Calculated properties

| Formula | Symmetry | System | observed | Functional | Remark | Result |
|---|---|---|---|---|---|---|
| Zr2Cu2Si2AsP | P4mm | - | - | HISS+SOC | - | average volume per atom 16 Å^3/atom |
| AlB2N3 | P3m1 | +0.5% uniaxial deformation along [11-20] | - | r2SCAN meta-GGA | - | calculated band gap Eg 3.7 eV |
| Zr6PdIn | Pm-3 | - | - | PET-MAD-S 1.6 (machine-learned potential) | - | minimum optical phonon frequency ω_min at the Γ point (imaginary modes negative) 97.91 cm^-1 |
| HfPdAgGa | F-43m | on the lattice of HfPdCuGa | - | HSE06 hybrid DFT | - | calculated band gap Eg 0.0 eV |
| Ca2GdO3 | P-3m1 | - | - | GGA-PBEsol | not the ground state | electronic density of states near the Fermi level (within about 0.2 eV) 0.329 states/eV per atom; electron spin polarization in an energy window around EF -54.79 %; Hill-averaged shear modulus GH 83.95 GPa; Hill-averaged Young's modulus 206.2 GPa; elastic constant C11 231.7 GPa; elastic constant C12 64.76 GPa |
| hexagonal-diamond Ge | P63/mmc | +0.8% biaxial strain in the (0001) plane | - | GGA-PBEsol | - | E_strained − E_unstrained 1.507 meV/atom; mean biaxial stress (tension positive) 1.201 GPa |
| In2AlP3 | P-3m1 | -2% isotropic strain within the (0001) plane | - | CHGNet 0.3.0 (machine-learned potential) | - | average volume per atom 20 Å^3/atom |
| VPd3 | Pm-3m | ε = +2.25% along [111], all other strain components zero | - | LAK | not the ground state | net spin moment 0.4 μ_B/atom |
| CdPbSTe | Pmm2 | - | - | MS0 | - | calculated band gap Eg 0.0 eV |
| HgInPTe | R3m | +3% biaxial strain parallel to (10-10), zero out-of-plane strain | - | r2SCAN meta-GGA | - | E_strained − E_unstrained 19.71 meV/atom; mean biaxial stress (tension positive) 3.255 GPa |
| CaMg2Hg2 | I4/mmm | - | - | r2SCAN meta-GGA | - | average volume per atom 25 Å^3/atom |
| Pd2P4S11O | P2 | - | - | HSE06 hybrid DFT | - | direction-averaged hole mass mh (harmonic mean) 1.008 m_e |
| Ta2NbSb | Ama2 | - | - | DFT-LDA | - | electronic density of states near the Fermi level (within about 0.2 eV) 0.471 states/eV per atom |
| SrAcGaO4 | I4mm | - | - | SevenNet-0+D3(BJ) (machine-learned potential) | - | formation enthalpy -2.8 eV atom⁻¹ |
| wurtzite BP | P63mc | +2% uniaxial strain along [11-20] | unstrained BP (F-43m): band gap 2.1 eV (indirect) | HSE06 hybrid DFT | - | calculated band gap Eg 1.6 eV |
| Fe6Al3V2Si | Cmmm | - | - | r2SCAN meta-GGA | - | highest Γ-point phonon frequency of the simulation cell 429.5 cm^-1; mixing energy relative to Fe2AlSi and Fe2AlV in the P4/mmm structure -54.36 meV/atom |